Simulation summary

## Li3Ni4F18 (P1)
r²SCAN+U results
energy of formation: -1.99 eV/atom

## CsLi2FeF6 (Immm)
r²SCAN+U results
energy of formation: -2.94 eV/atom

## SrFeZn2H8 (P-3m1)
r²SCAN results
energy of formation: -0.19 eV/atom

## UHfTa2C4 (P63/mmc)
r²SCAN results
energy of formation: -0.54 eV/atom

## PbAu2S2 (P41212)
r²SCAN results
energy of formation: -0.33 eV/atom

## PdSeS (P2_1/c)
vdW-DF3-opt2 results
energy of formation: -0.28 eV/atom

## Cs3LaCl6 (Fm-3m)
r²SCAN results
energy of formation: -2.43 eV/atom

## LiTcO4·3H2O (P6_3mc)
r²SCAN+rVV10 results
energy of formation: -1.37 eV/atom

## Cs2Rb3AgAu4 (R-3m)
r²SCAN+rVV10 results
energy of formation: -0.17 eV/atom

## Pt2PI (P-4m2)
rev-vdW-DF2 results
energy of formation: -0.11 eV/atom

## Sr3Tc2O5(OH)4 (C2)
r²SCAN+rVV10 results
energy of formation: -2.05 eV/atom

## Mg4Mn2HfO8 (I4/mmm)
r²SCAN+U results
energy of formation: -2.81 eV/atom